β-gallium sesquioxide (C2/m), zinc-on-gallium substitution next to the hydrogen interstitial, net charge +1, electron spin 1/2, host Ga site with 4 bonds to O averaging 1.84 Å, symmetry close to C1
functional: DFT-HSE06
integrated spin density summed over all Ga sites: -0.02 electrons
integrated spin density summed over all H sites: 0.00 electrons
integrated spin density summed over all O sites: 1.02 electrons
integrated spin density summed over all Zn sites: 0.00 electrons

zinc-blende GaP (F-43m), Te on P's site next to a vacancy of Ga, charge +1, spin 3/2, about C3v symmetry
functional: DD-PBE0 on HSE06 geometries
remark: the ground state is unsure
integrated spin density summed over all Ga sites: 0.29 electrons
integrated spin density summed over all P sites: 2.54 electrons
integrated spin density summed over all Te sites: 0.17 electrons

wurtzite GaN (P63mc), Li on Ga's site next to P on N's site, charge -1, spin 1/2, about C3v symmetry
functional: r2SCAN on HSE06 geometries
integrated spin density summed over all Ga sites: 0.05 electrons
integrated spin density summed over all Li sites: 0.04 electrons
integrated spin density summed over all N sites: 0.43 electrons
integrated spin density summed over all P sites: 0.47 electrons

magnesium monoxide, gallium-on-magnesium substitution next to the hydrogen interstitial, q = -1, S = 1/2, approximately C_3v symmetry
functional: DD-PBE0 on HSE06 geometries
remark: this charge is never the stable one
integrated spin density summed over all Ga sites: 0.42 electrons
integrated spin density summed over all H sites: 0.10 electrons
integrated spin density summed over all Mg sites: 0.06 electrons
integrated spin density summed over all O sites: 0.42 electrons

rutile GeO2 (P42/mnm), Ga on Ge's site, charge 0, spin 1/2, about Cs symmetry
functional: r2SCAN on HSE06 geometries
integrated spin density summed over all Ga sites: -0.01 electrons
integrated spin density summed over all Ge sites: -0.04 electrons
integrated spin density summed over all O sites: 1.04 electrons